DFT results

We ran HSE06-D3(BJ)//r2SCAN+rVV10 with a CCSD(T) cluster correction on the etch step (*O)SiF3 + MeOH(g) → *OH + SiF3(OCH3)(g) (MeOH breaking the last Si-O back bond; once the site has reacted with 2 HF) on SiO2(101) surface in the α-cristobalite phase with a silanol number of 4.9 OH/nm² (single silanols) (1.63 nm² cell) (remark: r2SCAN+rVV10 missed its lab check on barriers; a higher saddle may lie on the way; the saddle covers only a later part of the step) and found that its reaction barrier measured from the adsorbed initial state is 1.47 eV and its ETS (relative to separated reactants) is 0.73 eV. We ran r2SCAN+rVV10 on the etch step (*Ge)(*Si)(*SiH)SiH + H(g) → (*Ge)(*SiH)SiH2 + *Si• (H• breaking the Si-Si back bond; Ge in place of one of the site's Si neighbours) on (2×1) Si(100) with H on every dimer atom, one each (1.18 nm² cell) (remark: this method missed its lab check on barriers; no saddle was found; semilocal DFT tends to lower or remove radicals' barriers) and found that its activation barrier relative to the initial state is 0.00 eV.